According to r²SCAN, aluminum on the germanium site (4-fold site) in Ca₂Pd₄SnGe₃ (C222, orthorhombic) (substitution level 1/9) has a substitution energy E_sub of -0.64 eV.
At the SevenNet-0 (machine-learned potential) level, copper on the iron site in KFeAs (P4/nmm, tetragonal) (substitution level 1/8) shows a substitution energy E_sub of -0.66 eV.
At the MS-PBEl level, lead on the aluminum site in BaMgPdAl (R3m, rhombohedral) (substitution level 1/8) (remark: doubtful: it includes the strain energy of another functional's geometry) shows a substitution energy E_sub of -0.12 eV.
According to r²SCAN, niobium on the molybdenum site in HfMoSi (P31m, trigonal) (substitution level 1/9) has a substitution energy E_sub of 0.09 eV.
According to LAK, indium on the germanium site in ordered Ge₀.₁₂₅Si₀.₈₇₅ (Pmn2₁, orthorhombic) (substitution level 1/4) (remark: doubtful: it includes the strain energy of another functional's geometry) has a substitution energy E_sub of 1.35 eV.
At the TM level, gold on the copper site in Sc₅Fe₂Cu (Fmmm, orthorhombic) (substitution level 1/4) (remark: doubtful: it includes the strain energy of another functional's geometry) shows a substitution energy E_sub of -1.40 eV.
At the r²SCAN+D4 level, hydrogen on the oxygen site (site 1 of 3) in α-LaB₃O₆ (substitution level 1/36) shows a substitution energy E_sub of 6.92 eV.
According to r²SCAN, O substituting for F (next to 1 Fe and 2 Mg) in MgFeF4 (C2/c) (1 in 16) has a substitution energy E_sub of 1.53 eV.
At the r²SCAN level, selenium on the ruthenium site in RuO₂ (Pa3̄, cubic) (substitution level 1/8) shows a substitution energy E_sub of 3.24 eV.
At the MS-PBEl level, indium on the zinc site (site 2 of 2) in MgHgZn₂Te₄ (R3m, rhombohedral) (substitution level 1/8) (remark: doubtful: it includes the strain energy of another functional's geometry) shows a substitution energy E_sub of 0.85 eV.
At the MS0 level, Be substituting for C (site 1 of 2) in graphite (C) (P63/mmc) (1 in 48) (remark: doubtful: it includes the strain energy of another functional's geometry) shows a substitution energy E_sub of 4.81 eV.
According to PET-MAD-S 1.6 (machine-learned potential), selenium on the sulfur site (1-fold site) in PbN₂S₂ (P2₁2₁2₁, orthorhombic) (substitution level 1/16) (remark: doubtful: it includes the strain energy of another functional's geometry) has a substitution energy E_sub of 0.21 eV.
According to r²SCAN, silicon on the antimony site (site 3 of 7) in In₂Ga₅Sb₇ (Cm, monoclinic) (substitution level 1/21) (remark: doubtful) has a substitution energy E_sub of 0.85 eV.
According to HSE06+D3(BJ), Br substituting for Te in Sb2Se2Te (R-3m) (1 in 7) (remark: doubtful: it includes the strain energy of another functional's geometry) has a substitution energy E_sub of -0.15 eV.
At the PET-OMat-S (machine-learned potential) level, Ir substituting for Si in C54 TiSi2 (Fddd) (1 in 24) shows a substitution energy E_sub of 0.54 eV.
At the r²SCAN level, Lu substituting for Ti in TiCoSi (P31m) (1 in 9) shows a substitution energy E_sub of 0.81 eV.
According to HSE06, antimony on the mercury site in CuHg₂GaSe₄ (I4̄2m, tetragonal) (substitution level 1/8) (remark: doubtful: it includes the strain energy of another functional's geometry) has a substitution energy E_sub of 2.15 eV.
At the LDA level, carbon on the nitrogen site (next to 2 Ga and 2 In) in ordered In₀.₂₅Ga₀.₇₅N (Pmm2, orthorhombic) (substitution level 1/16) (remark: doubtful: it includes the strain energy of another functional's geometry) shows a substitution energy E_sub of 3.89 eV.
According to PBEsol, gallium on the silicon site (next to 6 Ti and 3 Zr) in ZrTiSi (P31m, trigonal) (substitution level 1/9) has a substitution energy E_sub of 1.34 eV.
According to PET-OMAD-S (machine-learned potential), In substituting for Sn (site 3 of 3) in NbSn3S7Se (P3m1) (1 in 9) (remark: doubtful: it includes the strain energy of another functional's geometry) has a substitution energy E_sub of 0.75 eV.
According to r²SCAN, silicon on the oxygen site in hexagonal perovskite BaNiO₃ (substitution level 1/18) (remark: doubtful) has a substitution energy E_sub of 1.20 eV.
According to LDA, germanium on the antimony site (7-fold site) in Ba₂SrSn₂Sb₄ (C2/m, monoclinic) (substitution level 1/16) (remark: doubtful: it includes the strain energy of another functional's geometry) has a substitution energy E_sub of 0.14 eV.
At the HSE06 level, Cd substituting for Pd in Au2PdSn (I-4m2) (1 in 8) shows a substitution energy E_sub of 0.63 eV.
According to HSE06, boron on the carbon site in Zr₂TiC (P6̄m2, hexagonal) (substitution level 1/8) (remark: doubtful: it includes the strain energy of another functional's geometry) has a substitution energy E_sub of 1.16 eV.